| Formula | Case | Functional | Remark | Quadrupole coupling C_Q of ¹⁷O [MHz] |
|---|---|---|---|---|
| amorphous InGaZnO4 (cooled at 3 K/ps) | O atom (bonded to 1 In, 2 Ga and 1 Zn; 3.93 Å from the defect) at interstitial H (charge +1; as a hydroxyl; nearest metals Ga at 2.3 Å, In at 2.5 Å, In at 2.8 Å, In at 3.1 Å and Zn at 3.2 Å) | LAK on r²SCAN geometries | such values missed their lab check; a learned potential made the glass | 4.68 |